DFT results

With r²SCAN, we obtain for In₃Pt₄CaBa₂ (P4̄m2) a real permittivity ε′ at 633 nm of -5.3 and an Im(ε) at 633 nm of 12.

With r²SCAN, we obtain for Zn₂PdSc₃ (P3̄m1) an unscreened free-electron (Drude) plasma energy of 4.51 eV, a lowest of the three principal unscreened plasma energies of 4.06 eV, a lowest volume plasmon energy Ep of 13.03 eV, a plasmonic figure of merit −ε′/ε″ at 633 nm of 0.13, a percentage of solar radiation absorbed by an opaque slab of 44 % and a T_lum (film thickness 10 nm) of 41 %.